NbTiCN (R3m), at 7.5 GPa | PBEsol | lowest optical phonon at the zone centre (negative if imaginary): 193.9 cm⁻¹
monoclinic Tl₂Li₂STe₃ (C2, monoclinic), -1% equibiaxial strain in (001) | GW (G₀W₀@r2SCAN) | computed smallest direct gap: 1.542 eV
monoclinic Na₃Ag₂H₅ (C2/m, monoclinic) | r2SCAN (remark: doubtful) | hole mass (harmonic mean over directions): 0.944 m_e
tetragonal Ga₂InP₂As (I4̄m2, tetragonal) | PBEsol | mean electron mass: 0.06 m_e